When the band of the N-C stretch of CH3 bonded to N (mixed with the N-C stretch of CH2 bonded to C and N; C-C stretch of CH3 bonded to C; the higher in wavenumber of 2 such; one mode per cell) at the reacting site after the step N-H* + Hf(NEtMe)4 → N-Hf(NEtMe)3* + HNEtMe on alpha-cristobalite SiO2 (101) surface carrying 4.9 × 10¹⁴ NH2/cm² (1.6 nm² cell) is calculated with rev-vdW-DF2 (remark: such values missed their lab check in r2SCAN+rVV10; one of several forms of this termination; the product may have lower forms), the harmonic wavenumber is 1104 cm-1.